Calculations on Co_{i} in MgO with r2SCAN with HSE06 band edges (remark: a lower state may be missing) yield a zero phonon line (electron capture at charge +2) of 3.94 eV, a relaxation energy (electron capture at charge +2) of 1.63 eV, a mean phonon energy (electron capture at charge +2) of 70 meV, a lower bound on the Huang Rhys factor (electron capture at charge +2) of 23.2, a classical barrier to nonradiative capture (electron capture at charge +2) of 0.82 eV and an emission width at 300 K (electron capture at charge +2) of 0.85 eV.
Calculations on a Se vacancy with added 2 F near the interface of amorphous HfO2 on monolayer WSe2 (within 1L WSe2, 1.6 Å away from interface no. 1) with HSE06+D3(BJ) (remark: one site in one model; this method missed its lab check) yield an isotropic W-183 hyperfine coupling of the atom with the most spin (charge state -1) of 14.1 MHz.
Calculations on B_{La}–V_{La} in A-type La2O3 (in the lowest-energy configuration along its migration path) with DFT (r2SCAN) (remark: a rival form or path lies close; not checked against measurements) yield a lowest principal value of the elastic dipole (positive if it expands the crystal) (charge -3, Fermi level at the valence band top) of -0.7 eV, a middle principal value of the elastic dipole (positive if it expands the crystal) (charge -3, Fermi level at the valence band top) of 11.7 eV and a highest principal value of the elastic dipole (positive if it expands the crystal) (charge -3, Fermi level at the valence band top) of 17.1 eV.
With harmonic transition-state theory on r2SCAN+rVV10//rev-vdW-DF2, we obtain for the reaction Si2H6* + Cl* → SiH3SiH2* + HCl* on Si-terminated IrSi(011) (axes b < a < c) (remark: the same calculation in rev-vdW-DF2 missed its lab check on barriers; an adsorbate has partly split) a log10 of the backward rate constant in s⁻¹ (300 °C, per site at unit coverages) of -4.0.